C substituting for O, with H added, near the a-SiO₂/a-InGaZnO₄ interface, 2.5 angstroms inside the InGaZnO₄ (amorphous) from interface 2 | HISS (remark: one site in one model; a metastable level in HSE06; includes a wider rearrangement of the stack; its depth differs with its charge; the same calculation in HSE06 missed its lab check) | (0/-1) charge transition level above the a-InGaZnO₄ VBM 2.06 eV
an O vacancy with added 2 F near the interface of amorphous Al2O3 on amorphous InGaZnO4, 0.2 Å into the amorphous InGaZnO4 from interface 1 | HISS (remark: one site in one model; a metastable level in HSE06; involves a charge at which the stack's own anions bond to each other; the same calculation in HSE06 missed its lab check) | (+2/+1) charge transition level above the a-InGaZnO₄ VBM 2.27 eV
oxygen interstitial close to the amorphous HfO₂/amorphous InGaZnO₄ interface, 0.8 Å into the amorphous InGaZnO4 from interface 2, bonded to 1 Hf + 1 In + 1 O at charge +1, bonded to 1 Ga + 2 Hf at charge -2 | TASK (remark: one site in one model; a metastable level in HSE06; includes a wider rearrangement of the stack; the defect moves or rebonds away from this site; not converged with the cell's size; its depth differs with its charge; the same calculation in HSE06 missed its lab check) | (-1/-2) charge transition level above the a-InGaZnO₄ VBM 1.10 eV